DFT results

Calculations on Zn(NH3)2(NH2)Br (space group P21/c) with r2SCAN+rVV10 yield a distance to the next valence band of 0.00 eV.

Calculations on orthorhombic barium lutetium selenide BaLu<sub>2</sub>Se<sub>4</sub> (space group Pnma) with r2SCAN+rVV10 yield a distance to the next valence band of 0.04 eV.

Calculations on orthorhombic strontium calcium tungsten nitride Sr<sub>2</sub>CaWN<sub>4</sub> (space group Pmn2<sub>1</sub>) with r²SCAN yield a distance to the next valence band of 0.12 eV.

With r2SCAN+rVV10, we obtain for tetragonal Ga<sub>2</sub>SbSe<sub>4</sub> (space group P4/nnc) a distance to the next valence band of 0.00 eV.

Calculations on BaBi2O6 (space group P-31m) with r²SCAN yield a distance to the next valence band of 0.00 eV.

With r2SCAN+rVV10, we obtain for tetragonal barium aluminum sulfide BaAl<sub>2</sub>S<sub>4</sub> (space group I422) a distance to the next valence band of 0.00 eV.

Calculations on Cs3NaHg2Cl8 (space group P-3m1) with r2SCAN+rVV10 yield a distance to the next valence band of 0.00 eV.

Calculations on triclinic RbC<sub>2</sub>N<sub>7</sub>O<sub>6</sub> (space group P-1) with r²SCAN yield a distance to the next valence band of 0.05 eV.

With r2SCAN+rVV10, we obtain for NaGaTeSe (space group Cc) a distance to the next valence band of 0.37 eV.

Calculations on triclinic C<sub>15</sub>H<sub>12</sub>N<sub>4</sub>OS (space group P-1) with r2SCAN+rVV10 yield a distance to the next valence band of 0.28 eV.

With r²SCAN, we obtain for tetragonal PdB<sub>2</sub>O<sub>4</sub> (space group I-42d) a distance to the next valence band of 0.07 eV.

Calculations on monoclinic rubidium terbium erbium sulfide Rb<sub>3</sub>TbEr<sub>2</sub>S<sub>6</sub> (space group C2/m) with r2SCAN+rVV10 yield a distance to the next valence band of 0.00 eV.

Calculations on C5H4O3N2 (space group Cmc21) with r2SCAN+rVV10 yield a distance to the next valence band of 0.00 eV.

With r²SCAN, we obtain for tetragonal Tb<sub>2</sub>Ti<sub>2</sub>O<sub>5</sub>S<sub>2</sub> (space group I4/mmm) a distance to the next valence band of 0.00 eV.

With r2SCAN+rVV10, we obtain for monoclinic indium tin sulfide In<sub>4</sub>SnS<sub>7</sub> (space group Pc) a distance to the next valence band of 0.00 eV.

With r²SCAN, we obtain for monoclinic RbNaLi<sub>6</sub>Si<sub>2</sub>O<sub>8</sub> (space group C2/m) a distance to the next valence band of 0.04 eV.

Calculations on orthorhombic barium copper hafnium selenide BaCu<sub>2</sub>HfSe<sub>4</sub> (space group I222) with r2SCAN+rVV10 yield a distance to the next valence band of 1.18 eV.

With r2SCAN+rVV10, we obtain for monoclinic potassium strontium tin phosphide K<sub>4</sub>Sr<sub>2</sub>SnP<sub>4</sub> (space group Cc) a distance to the next valence band of 0.07 eV.

With r²SCAN, we obtain for monoclinic barium titanium vanadium oxide BaTiV<sub>2</sub>O<sub>8</sub> (space group C2/m) a distance to the next valence band of 0.13 eV.

Calculations on rhombohedral Cs<sub>2</sub>HfTe<sub>3</sub>O<sub>12</sub> (space group R-3m) with r²SCAN yield a distance to the next valence band of 0.00 eV.

Calculations on orthorhombic SbI<sub>2</sub>Cl (space group Imm2) with r2SCAN+rVV10 yield a distance to the next valence band of 0.53 eV.

With r²SCAN, we obtain for tetragonal MgBeSi<sub>2</sub>P<sub>4</sub> (space group I-4) a distance to the next valence band of 0.00 eV.

Calculations on monoclinic sodium copper gold phosphide Na<sub>4</sub>CuAuP<sub>2</sub> (space group C2/m) with r²SCAN yield a distance to the next valence band of 0.05 eV.

Calculations on Rb2Ce(BO3)2 (space group R-3m) with r²SCAN yield a distance to the next valence band of 0.39 eV.